First-principles data

## c-In₂O₃, substitutional iron on the indium site (Fe_In), charge +1, spin 2, on the In site with 6 O at a mean 2.19 Å, about C2 symmetry, nucleus: In with 6 O at 2.17 to 2.21 Å, 3.36 Å from the atom with the most spin, mean of 2 alike
PBEsol on HSE06 geometries results
NQCC of ¹¹⁵In: 159 MHz
site spin magnetisation (Voronoi-cell integration): 0.004 electrons